Simulation summary

When MoO2Cl2 adsorbed on a full inhibitor layer of benzenethiol (bound by PhSH + NH2* → C6H5S* + NH3; 3.4 per nm²) on amorphous Si3N4 with 4.3 NH2 and 4.3 NH per nm² (1.16 nm² cell, gas at 10 Pa) is calculated with transition-state theory on HSE06-D3(BJ)//r2SCAN+rVV10 (remark: not checked against measurements; one patch of a glass that a learned potential made; the slab has a lower form; with estimated vibrations), the log₁₀ of the equilibrium fractional surface coverage of the undissociated molecule at 400 °C, reactions excluded is -7.5.

We ran transition-state theory on rev-vdW-DF2//r2SCAN+rVV10 on bis(dimethylamino)dimethylsilane adsorbed on amorphous SiO₂ with 4.1 OH per 100 Å² of surface (1.45 nm² cell, gas at 10 Pa) (remark: not checked against measurements; one patch of a glass that a learned potential made; the slab has a lower form) and found that its log₁₀ of the equilibrium fractional surface coverage of the undissociated molecule at 250 °C, reactions excluded is -4.8.

We ran transition-state theory on optB88-vdW//r2SCAN+rVV10 on tricarbonyl(trimethylenemethane)ruthenium adsorbed on a full inhibitor layer of trimethoxy(propyl)silane (bound by Si(nPr)(OMe)3 → SiC6H15O3* + ½ H2; 1.9 per nm²) on bare Ru(0001) (1.57 nm² cell, gas at 10 Pa) (remark: not checked against measurements; with estimated vibrations) and found that its log₁₀ of the equilibrium fractional surface coverage of the undissociated molecule at 250 °C, reactions excluded is -8.2.

When tetrakis(dimethylamido)zirconium adsorbed on a full inhibitor layer of bis(dimethylamino)dimethylsilane (bound by SiMe2(NMe2)2 → SiC4H12N* + C2H6N*; 1.3 per nm²) on bare W(110) surface (1.48 nm² cell, gas at 10 Pa) is calculated with transition-state theory on r2SCAN+rVV10 (remark: not checked against measurements; with estimated vibrations), the log₁₀ of the equilibrium fractional surface coverage of the undissociated molecule at 250 °C, reactions excluded is -8.3.

We ran transition-state theory on r2SCAN+rVV10 on MoCl5 adsorbed on a full inhibitor layer of hexafluoroacetylacetone (enol) (bound by Hhfac → C5HO2F6* + ½ H2; 2.6 per nm²) on bare Mo(110) surface (1.54 nm² cell, gas at 10 Pa) (remark: not checked against measurements; the adsorbed precursor has a lower state, perhaps behind a barrier; with estimated vibrations) and found that its log₁₀ of the equilibrium fractional surface coverage of the undissociated molecule at 400 °C, reactions excluded is -9.2.

We ran transition-state theory on rev-vdW-DF2//r2SCAN+rVV10 on MoO2Cl2 adsorbed on a full inhibitor layer of 3-hexyne (bound by hexyne → C6H9* + ½ H2; 2.8 per nm²) on clean TiN(100) (1.78 nm² cell, gas at 10 Pa) (remark: not checked against measurements; its electronic state is in doubt; with estimated vibrations) and found that its log₁₀ of the equilibrium fractional surface coverage of the undissociated molecule at 400 °C, reactions excluded is 0.0.